Simulation summary

Compound; Space group; Case; Functional; Remark; Result; experimental value
GaAl2P3; No. 156; at the lattice parameters of GaAl2As3; PBEsol; -; computed minimum direct band gap 1.385 eV; -
Ti3Co3GeSi2; No. 189; -; MACE-MPA-0 (machine-learned potential); without LO-TO splitting; highest optical phonon frequency at Γ 409 cm^-1; -
Cd2ZnBr6; No. 164; -; LDA; -; effective mass of electrons 0.23 m_0; -
TaAl2; No. 180; pressurized to 12 GPa; PBEsol; -; density of states N(E) averaged over approximately E_F ± 0.2 eV 0.670 states/eV per atom; -
PdFePtNi; No. 47; -; SevenNet-l3i5 (machine-learned potential); -; formation energy -0.14 eV atom⁻¹; -
CaMnSnO4; No. 74; -; PBE; -; maximum distance from Mn to its first-shell neighbors 2.320 angstrom; -
ordered Ta0.5Nb0.5N; No. 174; uniaxial [0001] strain of +1%; PBEsol; -; computed VBM–CBM gap 0.00 eV; -
BaCaRuO4; No. 107; (001) in-plane biaxial strain of -1%; PBEsol; -; "cell length a 3.820 angstrom; c lattice constant 12.85 angstrom; crystal density 6.065 g/cm3; average distance from each atom to its closest neighbor 2.114 angstrom; min. Ru–1NN distance 1.912 angstrom; maximum distance from Ru to its first-shell neighbors 2.160 angstrom"; -
alumina (Al2O3); No. 160; -; CHGNet 0.3.0 (machine-learned potential); -; "Hill shear modulus 90.42 GPa; VRH Young's modulus 237.0 GPa; relative energy vs. the C2/m polymorph 59.60 meV atom⁻¹; ν_VRH 0.311; longitudinal sound speed in the polycrystalline material 9.504 km s⁻¹; polycrystalline transverse sound velocity 4.980 km s⁻¹"; "Al2O3 (corundum, R-3c): longitudinal speed of sound = 10.83 km/s; Al2O3 (phase not stated): shear modulus = 165 GPa (ceramic), Young's modulus = 380 GPa (whisker), Poisson's ratio = 0.23 (ceramic, 99.5% purity); Al2O3 (α-corundum structure, R-3c): transverse speed of sound = 6.35 km/s (polycrystal, bulk density 3.987 g/cm3)"
HfZr2TiN4; No. 25; (001) in-plane biaxial strain of +3%; r2SCAN; -; V/N 11.8 Å^3/atom; -
Pb2ZrTiO6; P4/mmm; -; PBE; without LO-TO splitting; highest optical phonon frequency at Γ 708 cm^-1; -
Ru3Co3Al2; No. 187; -; SevenNet-l3i5 (machine-learned potential); without LO-TO splitting; highest optical phonon frequency at Γ 319 cm^-1; -
Li4ZrS3O; Cmc21; -0.8% uniaxial strain along [100]; PET-MAD-S 1.6 (machine-learned potential); -; V/N 17.5 Å^3/atom; -
ordered Ge0.25Si0.75O2; No. 5; (001) in-plane biaxial strain of -0.8%; PBEsol; -; "maximum distance from Ge to its first-shell neighbors 1.743 angstrom; strain perpendicular to the (001) plane -0.107 %"; -
ilmenite sodium antimonate; -; -; PET-OMAD-S (machine-learned potential); -; lowest zone-center optical phonon frequency (negative if imaginary) 145.2 cm^-1; -
Li2FeO3; No. 36; (100) in-plane biaxial strain of +2%; PET-OMat-S (machine-learned potential); -; V/N 11.4 Å^3/atom; -